Computed values

- stack of α-In2Se3-type Ga2Se3 (fourfold side down), α-In2Se3-type Ga2Se3 (fourfold side up) and α-In2Se3-type Ga2Se3 (fourfold side down) (bottom to top) in AbBcA BaCcB CaAbC stacking, sites lettered from the bottom, anions in capitals: DFT (LDA) (remark: not checked against measurements) vertical distance between the adjacent surface atomic planes of layers 1 and 2, counted from the bottom 2.976 Å, vertical distance between the adjacent surface atomic planes of layers 2 and 3, counted from the bottom 3.097 Å
- sapphire (Al₂O₃), Ge–H complex (Ge_Al–Hᵢ), charge -1, C3 symmetry, local vibrational mode: the 2nd highest of 2, a bend or wag of H across its bonds to Ge and Al, 2-fold degenerate: DFT-r2SCAN harmonic frequency shift on replacing the defect's hydrogen with deuterium -311.9 cm-1, harmonic H/D frequency ratio with the defect's H replaced by D 1.352
- short-circuited capacitor of orthorhombic Pca2_1 Hf₀.₅Zr₀.₅O₂(001) with NbN(001) electrodes, 8 cation planes thick, ordered alloy, rock-salt NbN strained to fit the film, abrupt single-domain model, polarization counted from cubic fluorite: TASK on r²SCAN+rVV10 geometries (remark: the same calculation in r2SCAN+rVV10 missed its lab check; the electrode is strained by up to 6.6%; includes any change in the interface's bonding) ferroelectric modulation of the electron barrier height (polarisation away from minus towards the electrode) 0.89 eV
- InGaZnO4 (R3m) with Zr on 11.1% of the Zn sites (1.4×10²¹ cm⁻³), crystal with Ga and Zn in separate layers, periodic array of neutral dopants, at the undoped r2SCAN lattice, no spin-orbit coupling: TASK on r²SCAN geometries (remark: not checked against measurements) doping-induced valence band edge shift (aligned at the host cores) -0.218 eV, unfolded spectral weight of the valence band maximum 68 %, Zr character of the VBM 0.3 %, conduction-band shift ΔEc relative to the undoped crystal, aligned at the host cores -0.126 eV, fraction of spectral weight preserved at the conduction band edge 98 %, percentage contribution of zirconium to the conduction band minimum (CBM) 0.7 %
- wurtzite Al₀.₆₇Sc₀.₃₃N in which Ca replaces 12.5% of the cations and 4.17% of the N sites are left vacant for charge compensation, stress-free, one quasi-random Al26Sc16Ca6N46 cell: r²SCAN+rVV10 average Bader charge of Al 2.48 e, average Bader charge of Sc 1.88 e, average Bader charge of Ca 1.43 e, average Bader charge of N -2.24 e
- amorphous TiO₂ surface with an OH density of 4.1 nm⁻², reaction [C6H5N]H* + Ti(NMe2)4 → [C6H5N]Ti(NMe2)3* + HNMe2 (Ti(NMe2)4 = tetrakis(dimethylamido)titanium) at a full inhibitor layer of aniline (bound by aniline + OH* → C6H6N* + H2O; 2.7 per nm²), 1.46 nm² cell, gas at 10 Pa: transition-state theory on HSE06-D3(BJ)//r²SCAN+rVV10 (remark: not checked against measurements; one patch of a glass that a learned potential made; with estimated vibrations) log10(r_net / s⁻¹) per site at 150 °C, competing reactions neglected -7.7, log10(r_net / s⁻¹) per site at 250 °C, competing reactions neglected -7.4, log10(r_net / s⁻¹) per site at 350 °C, competing reactions neglected -7.3
- ordered In₀.₇₅Al₀.₂₅As (space group P-43m, #215), Ti on the In site (TiIn), an ordered alloy: DD-RSH-CAM (remark: this method missed its lab check on levels) zero-phonon line for electron capture in charge state +1 0.98 eV
- interstitial H2O (molecular or as 2 OH) in amorphous InGaZnO₄ quenched at 3 K/ps, charge 0, as two hydroxyls, with O bonded to Ga at 1.90 Å, In at 2.29 Å, and O bonded to Ga at 1.99 Å, Ga at 2.05 Å, Zn at 2.21 Å: DFT-r2SCAN (remark: a learned potential made the glass) highest harmonic LVM wavenumber of the defect in a rigid host 3727 cm-1, mean atoms-in-molecules (AIM) charge of that oxygen -1.29 e
- attack by H₂O₂, with retention of its O–O bond, that ruptures the Sc–O bond of a Sc(OH)₂(H₂O)-OSc(OH)₂(H₂O) cluster representing Sc₂O₃ in aqueous medium, 3 further explicit waters, etchant at 1 mol/L, a path on which the metal first binds the new group: ωB97M-V/SMD//B3LYP-D4 (remark: this method missed its lab check; includes the metal's uptake of water; the metal may hold too few waters; forms with a further bridge, which can be much lower, were left out) G(reactant complex) − G(separated reactants) at 25 °C -61.3 kJ/mol, G(TS1) − G(separated reactants) for Sc–O formation at 25 °C -38.7 kJ/mol, ΔG for forming the first intermediate, with the bond unbroken and a new non-water ligand on the metal, from the separate reactants at 25 °C -64.0 kJ/mol, relative free energy of the second transition structure (H transfer) at 25 °C, with the sum of the isolated reactants set to zero -57.0 kJ/mol, ΔG(IM2) relative to isolated reactants (bond unbroken, new metal-bound group other than H₂O, T = 25 °C) -82.2 kJ/mol, ΔG(TS3, Sc–O cleavage) vs. separated reactants at 25 °C -33.3 kJ/mol
- slab model of the orthorhombic Pca21 HfO₂ (001) surface (free-standing, 12 cation layers), polar axis c, with 2 H2O taken up on each face and 1 × (H⁺ taken off on the positive face and H⁺ added on the negative face) per 26 Å² cell: r²SCAN+rVV10 (remark: not checked against measurements) cation interlayer relaxation Δd_1,2 vs. bulk (counted from the P+ surface) -0.2 %, cation interlayer relaxation Δd_2,3 vs. bulk (counted from the P+ surface) -0.5 %, cation interlayer relaxation Δd_3,4 vs. bulk (counted from the P+ surface) -0.1 %, cation interlayer relaxation Δd_4,5 vs. bulk (counted from the P+ surface) -0.1 %, cation interlayer relaxation Δd_5,6 vs. bulk (counted from the P+ surface) -0.1 %, cation interlayer relaxation Δd_6,7 vs. bulk (counted from the P+ surface) -0.1 %
- bare Ru(0001), reaction [C2H3O2]* + RuCp2 → C5H5* + [C2H3O2]Ru(C5H5)* (RuCp2 = bis(cyclopentadienyl)ruthenium) at a full inhibitor layer of acetic acid (bound by AcOH → C2H3O2* + ½ H2; 7.6 per nm²), 1.57 nm² cell: optB88-vdW//r²SCAN+rVV10 (remark: not checked against measurements; from a constrained structure, not a true saddle) transition-state energy relative to the separated reactants 5.77 eV, surface reaction barrier starting from the adsorbed state 6.24 eV
- H:Si₀.₅Ge₀.₅(100)-(2×1) with both atoms of every dimer singly H-terminated, surface Ge atom (bonded to H and 2 Si, and to F of the adsorbate; level with the adsorbate-free surface's top heavy atom) beside reacted XeF2 (split into Xe (with no bond to the surface), F (on Si) and F (on Ge)), coverage 0.82 per nm²: PBEsol ΔSCF on r²SCAN+rVV10 geometries (remark: its lab check passed, but had no case like this; one random arrangement of the alloy; a 3p hole stands in for the 3d one; other products may be lower) Ge 3d5/2 binding energy (referenced to the vacuum level of the adsorbate-free surface, calibrated to one measured line) 34.63 eV, Ge 3d5/2 binding energy shift relative to the substrate peak 0.94 eV
- isolated system of one neutral aluminum atom and one neutral tin atom, lowest electronic state found, spin-unrestricted: scalar-relativistic r²SCAN N↑ − N↓ at 0.2 Å separation 1, N↑ − N↓ at 0.25 Å separation 1, N↑ − N↓ at 0.3 Å separation 3, N↑ − N↓ at 0.35 Å separation 1, N↑ − N↓ at 0.45 Å separation 1, N↑ − N↓ at 0.5 Å separation 1
- an isolated pair of neutral Co and Ge atoms, lowest electronic state found, head-on collision, by centre-of-mass energy: scalar-relativistic Hartree-Fock (remark: not checked against measurements) closest-approach distance at 1 eV 1.966 Å, closest-approach distance at 3 eV 1.801 Å, closest-approach distance at 10 eV 1.544 Å, closest-approach distance at 30 eV 1.271 Å, closest-approach distance at 100 eV 1.003 Å, closest-approach distance at 300 eV 0.778 Å
- decomposition step of surface-bound cyclic C(CHCH₂)CHCHCHCH to cyclic C(CHCH)CHCHCHCH plus adsorbed H on Mo(110): optB88-vdW//rev-vdW-DF2 (remark: not checked against measurements) reaction energy with each species adsorbed separately -0.33 eV
- SiC (space group F-43m), recoiling C atom, bonded to 4 Si, 184-atom cell at 0 K, kicked about 3° off [110], 33° from pointing at a bonded neighbour, on a line that passes 0.2 Å from the C atom 3.1 Å ahead, one trajectory after a recoil of 24.8 eV: r²SCAN molecular dynamics recoil atom kinetic energy after 269.81 fs 0.07 eV
- zinc-blende ZnSe (space group F-43m, #216), Cu on the Zn site (CuZn): DFT-HSE06 (remark: this method missed its lab check on levels) zero-phonon line for electron capture in charge state 0 1.74 eV, lattice relaxation energy for electron capture by the 0 charge state 0.20 eV, mean phonon energy Eph for capture of an electron by the 0 charge state 24 meV, S (Huang–Rhys, lower bound) for e⁻ capture at q = 0 8.3, classical energy barrier to non-radiative electron capture by the defect in charge state 0 2.94 eV, peak photon energy emitted if electron capture by the 0 charge state is radiative 1.54 eV
- (101) surface of low cristobalite (SiO₂) carrying 2.4 Me3SiO and 2.4 OH groups per nm², band of the O-H stretch of weakly hydrogen-bonded OH bonded to Si (one mode per cell), 1.6 nm² cell: DFT-PBEsol (remark: one of several forms of this termination) avg. bond length (stretching bonds) 0.973 Å
- Nb (space group Im-3m), jump of one host Nb atom into a neighboring Nb vacancy, 2.86 Å jump with fractional vector 0.5, 0.5, 0.5: RPBE + a wind-force scattering model (remark: the same calculation in r2SCAN missed its lab check; its sign is often wrong in transition metals) wind effective charge–resistivity product K for current along the hop direction (negative if the atom is pushed with the electrons) 122 μΩ-cm
- amorphous indium gallium zinc oxide with an atomic ratio of In:Ga:Zn = 4:1:1, O atom (bonded to 2 In and 1 Zn; to 3 In and 1 Zn without the defect; 2.65 Å from the defect) at an O vacancy (charge +2; the missing O was bonded to 3 In and 1 Zn; nearest metals In at 2.4 Å, In at 2.6 Å, Zn at 2.6 Å, In at 2.7 Å and In at 3.3 Å): DFT-r2SCAN (remark: not checked against measurements; a learned potential made the glass; without the cell's charged background, about 0.2 eV higher per unit of positive charge; with the core hole its sign may differ) initial-state oxygen 1s core-electron binding energy minus its mean value in the film without defects 0.01 eV, defect-induced initial-state shift in the O 1s binding energy of the same atom -0.42 eV
- Si(100)-(2×1) slab fully H-capped at the dimers, one H per dimer atom, etch step (*Ge)(*Si)(*SiH)SiF + HF(g) → (*Ge)(*Si)SiF2 + *SiH2 (HF breaking the Si-Si dimer bond; Ge in place of one of the site's Si neighbours), 1.18 nm² cell: r²SCAN+rVV10 d(Si–F) of the new bond in the product 1.60 Å, d(Si–H) of the new bond in the product 1.48 Å
- rock salt AlN with Sc on 27.1% of the cation sites, stress-free, one quasi-random Al35Sc13N48 cell: r²SCAN+rVV10 lattice parameter a 4.180 Å
- fluorosilicate glass (SiOF) with 7% F (modelled as Si36F8O68), reaction Si-O + H2 → Si-H + H-O of one molecule with one Si-O bond, at one 1.62 Å bond picked for a low transition state, with the attacked Si bonded to 1 F and 3 O, and the leaving O to 2 Si at an angle of 135° to the bond: rev-vdW-DF2 on r²SCAN+rVV10 geometries (remark: not checked against measurements; the glass is a bond-switching model) pre-reactive complex energy relative to the separated reactants (free molecule and empty glass) -0.13 eV
- Br loss from TaBr₂* to give TaBr* and Br* on the N-terminated (10-11) facet of epsilon-TaN: rev-vdW-DF2 Ta-Br bond length in the transition state (breaking bond) 3.02 Å, modulus of the imaginary harmonic frequency of the transition structure on a rigid slab 20 cm-1, Q_ads^TS (Bader, net) 0.20 e, ΔZPE‡ (forward) -0.01 eV
- SiBr₂Cl₂/MoSi₂(110) (tetragonal phase, Mo/Si-terminated): r²SCAN+rVV10//rev-vdW-DF2 (remark: the same calculation in rev-vdW-DF2 missed its lab check on binding energies) G_ads (harmonic), 10 Pa, 200 °C -0.80 eV, G_ads (harmonic), 10 Pa, 300 °C -0.55 eV, G_ads (harmonic), 10 Pa, 400 °C -0.29 eV
- the gas-phase dissociative ionization e⁻ + SeF3 → SeF2 + F⁺ + 2 e⁻: ωB97M-V//ωB97X-D3(BJ) (remark: not checked against measurements) thermochemical threshold Eth(0 K) 20.09 eV
- formation of SiBr* and an adsorbed chlorine atom from SiBrCl* on silicon-terminated C49-type TiSi₂(021) (Miller indices for a < c < b): harmonic transition-state theory on RPBE//rev-vdW-DF2 log10(kf/s⁻¹) at 200 °C 5.5, log10(kf/s⁻¹) at 300 °C 6.7, log10(kf/s⁻¹) at 400 °C 7.5, log10 of the reverse rate constant in s⁻¹ at 300 °C, per site at unit coverages 1.7
- amorphous indium gallium zinc oxide with an atomic ratio of In:Ga:Zn = 1:1:4, In atom (neighbours O at 2.10, 2.12, 2.14, 2.24, 2.46 and 2.50 Å; nearest metal Zn at 3.05 Å; 4.4 Å from the defect) at an O vacancy (charge +1; the missing O was bonded to 1 In and 2 Zn; nearest metals Zn at 1.6 Å, Zn at 1.7 Å, Zn at 2.7 Å, In at 3.0 Å and In at 3.1 Å): LAK on r²SCAN geometries (remark: a learned potential made the glass; it may ionize in a larger cell; this form is never the stable one in HSE06) atomic s spin population ρs in the PAW sphere 0.001 electrons, p-electron spin moment of the atom within its PAW sphere 0.000 electrons, d-orbital spin population in the atom's PAW sphere 0.000 electrons
- Ti₅Si₃ (space group P6₃/mcm, #193), interstitial Al (Alᵢ): PBEsol on r²SCAN geometries (remark: not checked against measurements; it pushes an atom of Si off its site) impurity formation energy of Al with μ_Al = E_bulk(Al) 0.87 eV
- rock-salt MgO Σ3 (110)/(114)[1-10] asymmetric tilt grain boundary: DFT-r2SCAN (remark: not checked against measurements) work of separation of the interface 2.14 J m-2
- amorphous indium gallium zinc oxide with an atomic ratio of In:Ga:Zn = 1:3:2, Zn atom (bonded to 5 O; to 3 O without the defect; 2.40 Å from the defect) at an O vacancy (charge +2; the missing O was bonded to 1 In, 1 Ga and 1 Zn; nearest metals Zn at 2.4 Å, In at 2.5 Å, Ga at 2.8 Å, Zn at 3.1 Å and Zn at 3.3 Å): HSE06 on r²SCAN geometries (remark: such values missed their lab check; a learned potential made the glass) nuclear quadrupole coupling constant C_Q of ⁶⁷Zn 22.0 MHz
- amorphous Ga-Zn oxide (Ga:Zn = 5:1), O atom (bonded to 3 Ga at 1.84 to 1.93 Å) (the higher in coupling of 2 such), defect-free, quenched sample 2: r²SCAN with semicore states (remark: such values missed their lab check; a learned potential made the glass) oxygen-17 quadrupolar coupling C_Q 5.64 MHz